Computed values

Crystal  Space group  Case  Functional  Remark  Principal ²⁹Si hyperfine value (smallest in size) [MHz]  Principal ²⁹Si hyperfine value (middle in size) [MHz]  Principal ²⁹Si hyperfine value (largest in size) [MHz]
diamond cubic Si  Fd-3m  Ti on Si's site, charge -1, spin 1/2, about D2d symmetry, nucleus: Si with 4 Si at 2.36 Å, 6.66 Å from the atom with the most spin, mean of 8 alike  HSE06  sensitive to the k-mesh; rough, as it's sensitive to the k-mesh; the isotropic part lacks core polarization  -1.04  -1.08  -1.22